Computed values

Calculations on orthorhombic LiAl3 (Cmmm, #65) (on the lattice of ZnAl3) with DFT (LDA) yield a density of states within about 0.2 eV of the Fermi level of 0.387 states/eV per atom and a mean Fermi velocity of 10.75 10⁵ m/s. Calculations on tetragonal HfNi2Si2 (I4/mmm, #139) with HSEsol yield a density of states within about 0.2 eV of the Fermi level of 0.330 states/eV per atom. With HISS, we obtain for hexagonal NbAuB (P-62m, #189) (on the lattice of NbNiB) a density of states within about 0.2 eV of the Fermi level of 0.295 states/eV per atom. Calculations on WPt2Cu (Pmmm) (on the lattice of WRh2Cu) with r2SCAN+D3(BJ)-ATM yield a density of states within about 0.2 eV of the Fermi level of 0.712 states/eV per atom and a mean Fermi velocity of 4.116 10⁵ m/s. Calculations on NiCo2Si2 (P3m1) with DFT-PBEsol yield a density of states within about 0.2 eV of the Fermi level of 0.756 states/eV per atom, a shear modulus (Hill average) of 87.14 GPa, a Young's modulus (Hill average) of 230.4 GPa, an elastic constant C11 of 352.9 GPa, an elastic constant C12 of 189.9 GPa and an elastic constant C13 of 106.0 GPa. With N12, we obtain for tetragonal VNi6Bi (P4/mmm, #123) (-2% biaxial strain in the (001) plane) (remark: doubtful: the average over energy may be far from the value at the Fermi level itself, and can even change the other way) a density of states within about 0.2 eV of the Fermi level of 0.777 states/eV per atom. With DFT-HSE06, we obtain for trigonal VWS2Te2 (P3m1, #156) (on the lattice of NbWS2Te2) a density of states within about 0.2 eV of the Fermi level of 0.149 states/eV per atom, a spin polarisation near the Fermi level of 17.78 % and a largest spin moment on one atom of 1.454 μB. With DFT-r2SCAN, we obtain for tetragonal TiCu3 (I4/mmm, #139) (on the lattice of TiAl3) a density of states within about 0.2 eV of the Fermi level of 0.741 states/eV per atom, a mean Fermi velocity of 2.867 10⁵ m/s, a spin polarisation near the Fermi level of 38.72 % and a largest spin moment on one atom of 0.717 μB. With DFT-PBEsol, we obtain for Ti3Pt4 (I4/mmm) (on the lattice of Ti3Cu4) a density of states within about 0.2 eV of the Fermi level of 0.732 states/eV per atom. Calculations on orthorhombic V5Mo3 (Pmm2, #25) (on the lattice of Ti5Mo3) with DFT-HSE06 yield a density of states within about 0.2 eV of the Fermi level of 1.074 states/eV per atom. Calculations on rhombohedral Ti3WC3N (R3m, #160) with r2SCAN+SOC yield a density of states within about 0.2 eV of the Fermi level of 0.336 states/eV per atom. With DFT (LDA), we obtain for IrIn6 (P4/mmm) (remark: doubtful) a density of states within about 0.2 eV of the Fermi level of 0.436 states/eV per atom.